First-principles data

| Crystal | System | Theory | Remark | TS energy relative to separated reactants [eV] | E_a from the adsorbed state [eV] |
|---|---|---|---|---|---|
| amorphous SiO2 with 4.1×10¹⁴ OH/cm² | reaction [C4H10O3P]* + Ru(dmbd)(CO)3 → [C4H10O3P]Ru(dmbd)(CO)2* + CO (Ru(dmbd)(CO)3 = tricarbonyl(2,3-dimethylbutadiene)ruthenium) at a full inhibitor layer of butylphosphonic acid (bound by BuPO3H2 + OH* → PC4H10O3* + H2O; 3.4 per nm²), 1.45 nm² cell | rev-vdW-DF2//r2SCAN+rVV10 | not checked against measurements; an unconfirmed saddle; one patch of a glass that a learned potential made; the slab has a lower form | 0.97 | 1.65 |